Crystal & Space group & System & Theory & Remark & Result \\
\hline
Ba$_9$AgCd$_4$Sb$_9$ & #26 & temperature: 300 & r²SCAN+rVV10 & - & share of the heat-carrying phonons' scattering that is by four-phonon collisions at 300 K by the Boltzmann equation in r2SCAN 8.1 %; free path beyond which half of the heat is carried at 300 K by the Boltzmann equation in r2SCAN 20.2 nm \\
AlGe$_8$As (10$\bar{1}$7) & #160 & - & r²SCAN+rVV10 & may be polar & surface energy 1.25 J/m² \\
TlBiHf$_2$(BO$_3$)$_4$ & #2 & - & r2SCAN meta-GGA & - & shear modulus 44 GPa; Young's modulus 116 GPa \\
BeAl$_2$HfN$_4$ & #7 & - & r2SCAN meta-GGA & - & net magnetic moment 0.00 μB per atom \\